Calculated properties

Formula; Symmetry; System; Theory; Remark; Result
(0 1 0) triclinic Ba1 Cu2 Sb2 Se6 surface; P1̄, No. 2; film thickness 6.8 Å; HSE06; -; electron affinity 4.54 eV
orthorhombic Ca1 In2 O4; Cmcm, No. 63; -; PBEsol; doubtful; hole mass (harmonic mean over directions) 1.317 m_e
La2Ir4CuGa3; P-4m2; neutral Ga vacancy (4-fold site), 30-atom cell, from the pure elements; SG4; doubtful: it includes the strain energy of another functional's geometry; defect formation energy 3.15 eV
tetragonal Ag1 C1 Ca2 Ni1; P4/mmm, No. 123; -; PBEsol; -; density of states within about 0.4 eV of the Fermi level 0.389 states/eV per atom
cubic Fe1 Pd1 Rh1 Zn1; F4̄3m, No. 216; neutral vacancy on the rhodium sublattice, cell size N_atoms = 32; r²SCAN; -; "mean outward shift of the defect site's first shell of neighbours -0.054 Å; largest shift of a host atom 0.079 Å"
(112̄0) hexagonal Ir1 Pd5 surface; P6̄m2, No. 187; film thickness 6.8 Å; PBEsol; -; density of states within about 0.2 eV of the Fermi level 1.930 states/eV per atom
orthorhombic Al1 Cu1 Ga1 Hf1; Pmmm, No. 47; zinc replacing gallium, on 1 of 8 sublattice sites; r²SCAN; -; density of states within about 0.4 eV of the Fermi level 0.355 states/eV per atom
hexagonal Mg1 Ni1 P1; P6₃/mmc, No. 194; arsenic replacing phosphorus, on 1 of 8 sublattice sites; rVV10; doubtful: it includes the strain energy of another functional's geometry; substitution energy 0.64 eV
ScPdSn; P-62c; Cd substituting for Pd (10-fold site), 1 in 12; PBEsol; doubtful; substitution energy 1.48 eV
Au4Cu3; I4/mmm; neutral Cu vacancy (13-fold site), 35-atom cell; HSE06; -; density of states within about 0.4 eV of the Fermi level 0.241 states/eV per atom
orthorhombic Ca3 Mg1 O3 S1; Amm2, No. 38; -; mTASK; -; hole mass (harmonic mean over directions) 0.804 m_e
Hg3Zn4Te7; Cm; Ga substituting for Zn (site 3 of 4), 25% Ga; r²SCAN; -; "lattice constant a 19.61 Å; lattice constant b 4.506 Å; lattice constant c 11.02 Å; mean distance from the doped site to its 4 nearest neighbours 2.725 Å; change in volume per atom 2.902 %"
Si5C3; P3m1; neutral C vacancy (site 2 of 3), 32-atom cell, Si-rich; r2SCAN+rVV10; doubtful: it includes the strain energy of another functional's geometry; defect formation energy -0.93 eV
(1 0 0) monoclinic Al2 Ga3 In1 P6 surface; C2, No. 5; film thickness 5.9 Å; HSE06; -; surface energy 0.96 J/m2
Fe4CoPt2Ni; P4mm; (110) surface, 7.5 Å film; r²SCAN; -; surface energy 2.30 J/m2
orthorhombic Al3 Co2 Cu4 Ti1; Amm2, No. 38; -; PBEsol+DMFT; -; computed band gap 0.00 eV